Q: What does GGA-PBEsol give for vacancy-ordered double perovskite cesium hexabromozirconate (remark: doubtful)?
A: The hole mass (harmonic mean over directions) is 1.214 m_e.

Q: What does TASK give for AlAsSSi in P3m1, No. 156?
A: The hole mass (harmonic mean over directions) is 0.590 m_e.

Task: estimate the GGA-PBEsol result for AgCsS in P4/nmm, No. 129 (remark: doubtful).
Answer: hole mass (harmonic mean over directions) 0.781 m_e

Task: estimate the mBEEF result for BaRaTe6 in P-4, No. 81.
Answer: hole mass (harmonic mean over directions) 1.611 m_e

Task: estimate the r²SCAN result for Cd4Hg2SeTe5 in P3m1, No. 156.
Answer: hole mass (harmonic mean over directions) 0.104 m_e

Q: What does r²SCAN+D3(BJ)-ATM give for CdTe3Zn2 in Cmc21, No. 36?
A: The hole mass (harmonic mean over directions) is 0.271 m_e.

Q: What does GGA-PBEsol give for Cu2MgSe2SiTe2 in Fmm2, No. 42?
A: The hole mass (harmonic mean over directions) is 0.261 m_e, the shear modulus (Hill average) is 22.14 GPa, the Young's modulus (Hill average) is 59.05 GPa, the Poisson's ratio (Hill average) is 0.334 and the longitudinal speed of sound in a polycrystal is 4.178 km/s.

Q: What does PBEsol+D3 give for IO6SrTl in P312, No. 149 (remark: doubtful)?
A: The hole mass (harmonic mean over directions) is 4.956 m_e.